crystal; space group; functional; remark; mixing energy relative to La4Pb3 and La4Sn3 in the I-43d structure [meV/atom]
La8Sn5Pb; I-4; SCAN; doubtful: it includes the strain energy of another functional's geometry; 0.054